Simulation summary

Crystal, Space group, Theory, Remark, Mixing enthalpy with respect to P-4m2 In2PSb and P-4m2 Ga2PSb [meV per atom]
Ga1 In3 P2 Sb2, No. 42, r2SCAN, doubtful: it includes the strain energy of another functional's geometry, 7.896